Simulation summary

CHGNet 0.3.0 (machine-learned potential) predicts that a sheet of Mo2SeS3 has a lowest zone-center optical phonon frequency (negative if imaginary) of 118.0 cm^-1.